reaction of [Ni(H₂O)₆]²⁺ with C₆H₈N₃O₂⁻ in water to give [Ni(C₆H₈N₃O₂)(H₂O)₃]⁺ and 3 H₂O, ligand, in any protonation state: L-histidinate by PBE0-D3(BJ)/SMD//B3LYP-D4 with 12 explicit outer waters (remark: the same calculation in ωB97M-V/SMD missed its lab check; the method's mean absolute error on like measurements is 2.2 log units) => log10 of the complex formation constant at 25 °C 15.1
amorphous In-Ga-Zn oxide (In:Ga:Zn = 2:1:1), O atom (bonded to 3 In; 3.08 Å from the defect) at interstitial H (charge -1; as a hydroxyl; nearest metals Zn at 2.5 Å, Zn at 2.6 Å, Ga at 2.7 Å, In at 2.8 Å and Ga at 3.0 Å) by r2SCAN (remark: not checked against measurements; a learned potential made the glass; the structure isn't a minimum in HSE06; metals trap two of the electrons, and in HSE06 such forms are almost never as stable as charge +1; includes a lasting rearrangement of the glass; without the cell's charged background, about 0.2 eV higher per unit of positive charge; with the core hole its sign may differ) => initial-state O 1s core-level binding energy shift relative to the O average in the defect-free film -0.45 eV, initial-state O 1s core-level shift (CLS) from the same atom's binding energy in the pristine structure -0.18 eV
formation of H₂O and Ge(OH)₃(OSiH₃) from H₂O₂ and Ge(OH)₃(SiH₃) in aqueous solution, 1 M in pure H2O, no dissociation, no explicit solvent waters by ωB97M-V/C-PCM//B3LYP-D4 (remark: checked against only a few measurements) => Gibbs free energy change for the reaction at 25 °C -447.8 kJ mol⁻¹
amorphous In-Ga-Zn oxide (In:Ga:Zn = 2:1:3), O atom (bonded to 2 In and 2 Zn; 3.70 Å from the defect) at interstitial H (charge +1; as a hydroxyl; nearest metals Zn at 2.3 Å, Zn at 2.3 Å, Zn at 2.7 Å, Zn at 2.7 Å and Ga at 2.8 Å) by r2SCAN (remark: not checked against measurements; a learned potential made the glass; without the cell's charged background, about 0.2 eV higher per unit of positive charge; with the core hole its sign may differ) => initial-state O 1s core-level binding energy shift relative to the O average in the defect-free film 0.43 eV, initial-state O 1s core-level shift (CLS) from the same atom's binding energy in the pristine structure 0.66 eV
cubic GaAs, gallium-site sodium (Na_{Ga}), [defect] = 1×10²⁰ cm⁻³, q = -2, ignoring scattering from mobile carriers by r2SCAN + T-matrix and Boltzmann transport (remark: this method missed its lab check on dopants that give free carriers; the defect's scattering is probably a little low) => average defect scattering rate of 0.5 THz phonons from the force-constant difference alone 0.20 ns⁻¹, average defect scattering rate of 1 THz phonons from the force-constant difference alone 10 ns⁻¹, average defect scattering rate of 1.5 THz phonons from the force-constant difference alone 98 ns⁻¹, average defect scattering rate of 2 THz phonons from the force-constant difference alone 100 ns⁻¹, average defect scattering rate of 3 THz phonons from the force-constant difference alone 67 ns⁻¹, average defect scattering rate of 4 THz phonons from the force-constant difference alone 17 ns⁻¹
a-Al₂O₃ (7.2 OH/nm²), HfCl4 adsorbed on a full inhibitor layer of acetic acid (bound by AcOH + OH* → C2H3O2* + H2O; 5.4 per nm²), less one molecule per cell,, in-plane cell area 1.11 nm² by optB88-vdW//r2SCAN+rVV10 (remark: not checked against measurements; includes a rearrangement of the surface; one patch of a glass that a learned potential made; the reference layer relaxed to a lower form; the slab has a lower form) => molecular E_ads, negative for exothermic adsorption -1.69 eV
baddeleyite-type HfO₂, hafnium-site silver (Ag_{Hf}), spin-polarized, total moment 1 μB at charge state -2 and 0 μB at charge state -3 by HSE06 (remark: the host also self-traps holes; such energies were too low in their lab check) => classical (Franck-Condon) emission energy for radiative hole capture at charge -3 1.87 eV, optical ionization energy (vertical) for hole detrapping from charge -2 4.25 eV
aqueous conversion of [Ce(C2O4)(OH)(H2O)4] (distorted capped trigonal prismatic, doublet, ligand bound by 2 carboxyl O) to [Ce(C2O4)(OH)(H2O)5] (dodecahedral, doublet, ligand bound by 2 carboxyl O), balanced by liquid water; ligand, in any protonation state: oxalate by PBE0-D3(BJ)/SMD//B3LYP-D4 with no outer waters (remark: not checked against measurements; a structure keeps a stray imaginary mode) => ΔG⦵ at 25 °C 9.9 kJ mol⁻¹
clean Ge(001)-2×1, reaction AsH3(g) → AsH2* + H* (dissociative adsorption; AsH2 goes to the Ge atom and H to the Sn atom) at the two atoms of one dimer (bare Ge and bare Sn), 2.56 nm² cell by RPBE//r2SCAN+rVV10 (remark: r2SCAN+rVV10 missed its lab check on barriers) => transition-state energy relative to the adsorbed state 0.89 eV, apparent activation energy (TS relative to the separated reactants) 0.68 eV, barrier for the reverse reaction 1.31 eV
wurtzite-type GaN with lithium substituted on 12.5% and hafnium on 25% of the cation sites, unstressed, disorder represented by a single Ga₃₀Hf₁₂Li₆N₄₈ quasirandom cell by LDA (remark: the same calculation in r2SCAN+rVV10 missed its lab check) => high-frequency dielectric constant perpendicular to the c axis 6.21, high-frequency relative permittivity ε_∞ along c 6.58
(111) surface of CaF₂, reaction Ca(hfac)2* → Ca vacancy + Ca(hfac)2(g) at a top Ca atom (originally bonded to 7 F), 1.52 nm² slab cell by ωB97M-V//r2SCAN+rVV10 (remark: not checked against measurements) => energy cost of releasing the etch product from the surface into the gas phase 4.95 eV
slab of GaN(101̄0) with one OH adsorbed at each top-layer Ga site and one H at each top-layer N site, etch step *Ga + *OH + HF(g) → *Ga-F + H2O(g) (HF turning OH into H2O), A_cell = 0.99 nm² by RPBE//r2SCAN+rVV10 (remark: not checked against measurements) => intrinsic activation barrier (referenced to the adsorbed reactants) 0.40 eV, E(TS) − E(separated reactants) -0.05 eV, activation energy of the reverse reaction starting from the adsorbed products 0.07 eV, overall activation energy (maximum energy rise from any state to any later state, desorption included) 0.40 eV
Y-doped monoclinic HfO₂ (P21/c) with Y on 6.25% of cation sites and charge-compensating vacancies on 1.56% of O sites, epitaxial constraint: polar phase (001), biaxial strain -3%, orientation of lowest energy for this phase, 1 SQS, Hf₃₀Y₂O₆₃ by PBEsol (remark: not checked against measurements) => mean static k value at fixed strain 17.1, static permittivity normal to the film at fixed strain, with its long axis along the film's normal and its twofold axis in the film's plane 15.0, average ion-clamped dielectric constant ε_∞ 4.95, minimum principal value of the static relative permittivity tensor at fixed strain 14.6, middle principal static relative permittivity at fixed strain 17.7, maximum principal static dielectric constant, strain-clamped 18.8
H₂O₂ on the fully Si–OH terminated 4H-SiC(0001) surface, adsorbed without dissociation, 1.02/nm² by rev-vdW-DF2//r2SCAN+rVV10 (remark: not checked against measurements; an idealized termination) => ΔE_ads (negative means binding) -0.51 eV
amorphous SiO2, reaction Si-O + H2S → Si-SH + H-O of one molecule with one Si-O bond, mean over 3 typical bonds by rev-vdW-DF2 on r2SCAN+rVV10 geometries (remark: the same calculation in r2SCAN+rVV10 missed its lab check on reaction energies; a learned potential made the glass) => net reaction energy E_rxn (reference: molecule in vacuum and empty glass matrix, negative values favorable) 1.36 eV
pre-reaction complex of the gas-phase protolysis ZrF₄ + N₂H₄ → Zr(NH₂NH)F₃ + HF, singlet state by ωB97X-D3(BJ) => length of the Zr–F bond that is cleaved in the reaction 1.93 Å, Zr–F Mayer BO (bond cleaved in the reaction) 0.82, length of the H–N bond that is cleaved in the reaction 1.01 Å, H–N Mayer BO (bond cleaved in the reaction) 0.98, Zr–N distance (bond formed in the reaction) 2.45 Å, MBO(Zr–N) for the bond formed during the reaction 0.33
monoclinic ZrO₂ [P2₁/c], zirconium-site aluminum (Al_{Zr}), defect charge of -1 by r2SCAN => average partial charge from Bader analysis of 3 oxygen atoms 1.9 Å away from the defect center -1.39 e, net Bader charge of one oxygen atom located 2.0 Å from the centre of the defect -1.43 e, average partial charge from Bader analysis of 2 oxygen atoms 2.1 Å away from the defect center -1.41 e, net Bader charge of one oxygen atom located 2.8 Å from the centre of the defect -1.30 e, net Bader charge of one zirconium atom located 3.1 Å from the centre of the defect 2.65 e, net Bader charge of one zirconium atom located 3.3 Å from the centre of the defect 2.65 e
a-InGaZnO₄ (cooling rate 3 K/ps), O atom (neighbours Zn at 1.98 Å (which has 4 O), In at 2.08 Å (5 O), In at 2.13 Å (5 O), In at 2.54 Å (4 O); 3.09 Å from the defect) at an O vacancy (charge 0; the missing O was bonded to 3 In; nearest metals In at 1.9 Å, In at 2.0 Å, In at 2.1 Å, Zn at 2.9 Å and Ga at 3.4 Å) by HSE06 ΔSCF on r2SCAN geometries (remark: not checked against measurements; a learned potential made the glass) => O 1s chemical shift in binding energy, referenced to the average of all O sites in the defect-free film -0.45 eV
V_O–2Cl complex near the interface of a-HfO₂ on a-In₂O₃, depth in a-In₂O₃ = 0.6 Å, relative to interface 1 by HSE06 (remark: one site in one model; a lower structure may be missing; not checked against measurements) => total binding energy with respect to 2 isolated Cl atoms (positive = stable), with the charge state held at +2 1.56 eV, energy released on binding 2 free Cl atoms, for E_F = E_VBM of amorphous In₂O₃ 1.56 eV, total binding energy with respect to 2 isolated Cl atoms (positive = stable), Fermi level at the middle of the a-In₂O₃ band gap 1.56 eV
lone Hf ad-atom directly on TiN(100), with no layer in between by r2SCAN+rVV10 (remark: this method missed its lab check on barriers; the program warned about an electronic state) => ΔE_hop, easy direction 0.337 eV
reaction intermediate of WO₂Cl₂ + AlH₃ → WH(O)₂Cl + AlH₂Cl (ligand exchange, gas phase), on the singlet surface, new bonds made with the old ones still present by r2SCAN-D4//ωB97X-D3(BJ) (remark: not checked against measurements) => relative enthalpy ΔH at 298 K (isolated reactants taken as zero) -96.1 kJ mol⁻¹
otherwise H-covered Si(001)-2×1, band of the scissor of BH2 bonded to two Si (one mode per cell) at the reacting site after the step B2H6(g) → BH3* + BH3(g) (at the two atoms of one dimer (bare Si and bare Si)), 2.4 nm² cell by PBEsol (remark: the product may have lower forms) => harmonic frequency ω 1006 cm⁻¹
Ge–H bond cleavage on electron attachment to gas-phase GeH giving H⁻ and neutral Ge by B2GP-PLYP-D3(BJ)//ωB97X-D3(BJ) (remark: not checked against measurements; an atom's spin-orbit lowering may be too small) => thermochemical threshold E_th(0 K) 2.23 eV
reaction of Ru(PF₃)₅ gas with 10 NH₃ gas to form solid ruthenium, 5 N₂(g), 5 PH₃(g) and 15 HF(g) by CCSD(T) with measured sublimation enthalpies => reaction enthalpy ΔH at T = 298 K 13.98 eV
Ta [Im-3m], interstitial N at the coherent twin boundary on (112), after sliding sideways from the ideal structure by PBEsol on r2SCAN geometries (remark: not checked against measurements; may be too low, as whole planes slid; may not be converged with the cell's size) => segregation energy for the most stable site in the planar fault, with negative values meaning binding -0.539 eV
the aqueous cleavage of the Si-N bond of Si(NHSiH3)2(OH)-NHSiH3 (a cluster model of silicon nitride) by water (helped by H3PO4), 3 further explicit waters, etchant at 1 mol/L, an alternative to the lowest path found, associative path by ωB97M-V/SMD//B3LYP-D4 (remark: this method missed its lab check; ωB97M-V's Si-N barriers are far below those from measured etch rates) => ΔG‡(25 °C, largest rise from reactants or any earlier minimum) 63.9 kJ mol⁻¹
dissociative electron capture by W(PF₃) in the gas phase to form W⁻ and PF₃ by r2SCAN-D4//ωB97X-D3(BJ) (remark: not checked against measurements; includes a large, rough spin-orbit shift; a ground state's spin is unsure) => thermochemical threshold E_th(0 K) 0.39 eV
surface reaction Al(N(CH₃)₂)3I(ads) → Al(N(CH₃)₂)3(ads) + I(ads) on θ-CuAl₂(001) with Al termination by r2SCAN+rVV10//rev-vdW-DF2 (remark: this method puts whole depositions too far uphill) => reaction energy with each species adsorbed separately 0.03 eV
alpha-quartz GeO₂ [P3₁21], copper in an interstitial position (Cuᵢ) by HSE06 (remark: a lower state may be missing; a less sure level; less sure for a partly filled d or f shell; the host's gap may be too narrow; this method missed its lab check) => (2+/+) defect level above the top of the valence band 2.11 eV, (2+/+) defect level below the bottom of the conduction band 3.74 eV
the aqueous cleavage of the Si-N bond of Si(NH2)3-N(SiH3)2 (a cluster model of silicon nitride) by HF with acetic acid, 3 further explicit waters, etchant at 1 mol/L, its parts already together, associative path by ωB97M-V/C-PCM//B3LYP-D4 (remark: this method missed its lab check; the change with temperature is unreliable; probably overstates the barrier, as another protonated group would leave first; another path, with a much lower barrier, may be taken instead; ωB97M-V's Si-N barriers are far below those from measured etch rates) => common logarithm of the transition-state theory (TST) rate per bond per second with 1 molar pre-associated etchant at 80 °C -0.5
amorphous In-Ga-Zn oxide (In:Ga:Zn = 1:3:6), O atom (of a hydroxyl; neighbours Zn at 1.97 Å (which has 4 O), In at 2.14 Å (5 O); H at 0.970 Å; 0.97 Å from the defect) at interstitial H (charge +1; as a hydroxyl; nearest metals Zn at 2.5 Å, Zn at 2.5 Å, In at 2.7 Å, Ga at 2.9 Å and Zn at 3.0 Å), 1 eV broadening, energy scale calibrated to ZnO's measured peak by r2SCAN with half a core hole (remark: not checked against measurements; a learned potential made the glass; the structure isn't a minimum in HSE06) => σ_peak (O K-edge absorption, 1st of 2 peaks) 0.95 Mb, σ_peak (O K-edge, 2nd of 2 peaks) 1.07 Mb
amorphous Ga-Zn oxide (Ga:Zn = 1:5), O atom (neighbours Zn at 1.82 Å (which has 3 O), Zn at 1.94 Å (4 O), Zn at 1.94 Å (4 O); 3.07 Å from the defect) at an O vacancy holding one H (charge 0; as H on metal; the missing O was bonded to 1 Ga and 3 Zn; nearest metals Ga at 1.7 Å, Zn at 2.1 Å, Zn at 2.1 Å, Zn at 2.5 Å and Ga at 3.2 Å) by LAK on r2SCAN geometries (remark: a learned potential made the glass; this form is never the stable one in HSE06) => integrated s spin density within the atom's PAW sphere 0.004 electrons, atomic p spin population (PAW sphere) 0.054 electrons